## AsCaHMn [P4/nmm]
r2SCAN meta-GGA results
density of states within about 0.4 eV of the Fermi level: 0.410 states/eV per atom
spin polarisation near the Fermi level: -6.25 %
largest spin moment on one atom: 2.406 μB

## NiAu2Zn [P4/mmm]
WC results
density of states within about 0.4 eV of the Fermi level: 0.408 states/eV per atom

## AgPtRh [P2/m], (1+1) SL
revTPSS results
density of states within about 0.4 eV of the Fermi level: 1.196 states/eV per atom

## Br3Cl3HfTi [P-31m], (2+2) SL
rev-vdW-DF2 results
remark: doubtful: differences from other cells or methods may come from unequal k-meshes, smearings or other settings
density of states within about 0.4 eV of the Fermi level: 0.565 states/eV per atom
spin polarisation near the Fermi level: 37.14 %
largest spin moment on one atom: 0.339 μB

## Sc3BiSbTe [P2/m], 1 + 1 superlattice
DFT-LDA results
density of states within about 0.4 eV of the Fermi level: 0.470 states/eV per atom

## Cu2InSn [P-3m1], (2+2) SL
HSE06 hybrid DFT results
density of states within about 0.4 eV of the Fermi level: 0.299 states/eV per atom

## AlInRh2 [P-3m1], (3+3) SL
DFT (PBEsol) results
density of states within about 0.4 eV of the Fermi level: 0.417 states/eV per atom

## Ni3Rh [I4/mmm]
MS0 results
density of states within about 0.4 eV of the Fermi level: 0.892 states/eV per atom
spin polarisation near the Fermi level: -48.14 %
largest spin moment on one atom: 0.940 μB

## NbSSe [P3m1], (1+1) SL
DFT-LDA results
density of states within about 0.4 eV of the Fermi level: 0.552 states/eV per atom

## GeHfRu [Pnma]
DFT (PBEsol) results
density of states within about 0.4 eV of the Fermi level: 0.460 states/eV per atom

## BiNbTi [P4/nmm]
r2SCAN meta-GGA results
remark: doubtful: the average over energy may be far from the value at the Fermi level itself, and can even change the other way
density of states within about 0.4 eV of the Fermi level: 0.625 states/eV per atom

## CrMoP2 [P-6m2], 4 + 4 superlattice
r²SCAN-L results
density of states within about 0.4 eV of the Fermi level: 0.562 states/eV per atom

## CoFeHf2Ni2Zr2 [Amm2], (1+1) SL
r2SCAN meta-GGA results
density of states within about 0.4 eV of the Fermi level: 0.798 states/eV per atom

## GaIr2W [P4/mmm]
WC results
density of states within about 0.4 eV of the Fermi level: 0.386 states/eV per atom

## RhTi2 [C2/m]
TM results
density of states within about 0.4 eV of the Fermi level: 0.997 states/eV per atom

## La2FeRuGe2 [P21/m], 2 + 2 superlattice
DFT (PBEsol) results
density of states within about 0.4 eV of the Fermi level: 0.817 states/eV per atom
shear modulus (Hill average): 36.67 GPa
Young's modulus (Hill average): 94.92 GPa
Poisson's ratio (Hill average): 0.294
longitudinal speed of sound in a polycrystal: 4.021 km/s
transverse speed of sound in a polycrystal: 2.170 km/s

## Ca3Zn [P4/mmm]
BEEF-vdW results
density of states within about 0.4 eV of the Fermi level: 0.952 states/eV per atom

## HfNb2 [Cmcm]
BEEF-vdW results
density of states within about 0.4 eV of the Fermi level: 1.357 states/eV per atom

## SrHgBi [P63mc]
HSE06 hybrid DFT results
remark: doubtful
density of states within about 0.4 eV of the Fermi level: 0.363 states/eV per atom
elastic constant C11: 48.57 GPa
elastic constant C12: 69.78 GPa
elastic constant C13: 12.18 GPa
elastic constant C33: 37.40 GPa
elastic constant C44: 15.99 GPa

## Bi2MgPb [P4/mmm]
MS-B86bl results
density of states within about 0.4 eV of the Fermi level: 0.511 states/eV per atom

## Ti2PdIrSiGe [Pm], 1 + 1 superlattice
DFT (PBEsol) results
density of states within about 0.4 eV of the Fermi level: 0.649 states/eV per atom

## GeNbO4 [Cmmm], (1+1) SL
HSE06 hybrid DFT results
density of states within about 0.4 eV of the Fermi level: 0.102 states/eV per atom

## TaZn3 [P-6m2]
DFT (PBEsol) results
density of states within about 0.4 eV of the Fermi level: 0.507 states/eV per atom

## C2Mg2Mo2TiZr [P3m1], (2+2) SL
AM05 results
density of states within about 0.4 eV of the Fermi level: 0.700 states/eV per atom

## Y2Co3Ru3Ni4 [P6/mmm], 1 + 1 superlattice
DFT (PBEsol) results
remark: doubtful
density of states within about 0.4 eV of the Fermi level: 1.247 states/eV per atom

## LaPd2Zr2 [I4/mmm]
PBEsol+SOC results
density of states within about 0.4 eV of the Fermi level: 0.879 states/eV per atom

## Cd5Y [Cmmm]
vdW-DF-cx results
density of states within about 0.4 eV of the Fermi level: 0.468 states/eV per atom

## Co4Fe2SiZn [P4/mmm], (1+1) SL
HSE06 hybrid DFT results
density of states within about 0.4 eV of the Fermi level: 0.395 states/eV per atom
spin polarisation near the Fermi level: -35.91 %
largest spin moment on one atom: 3.153 μB

## TaW2 [Fd-3m]
AM05 results
density of states within about 0.4 eV of the Fermi level: 0.911 states/eV per atom

## Co4CuNb [F-43m]
SCAN results
density of states within about 0.4 eV of the Fermi level: 0.942 states/eV per atom
spin polarisation near the Fermi level: -47.09 %
largest spin moment on one atom: 1.674 μB

## BaNi3 [R-3m]
MS-PBEl results
density of states within about 0.4 eV of the Fermi level: 1.016 states/eV per atom

## Co2Ir3Pt [P3m1]
HSE06 hybrid DFT results
density of states within about 0.4 eV of the Fermi level: 0.612 states/eV per atom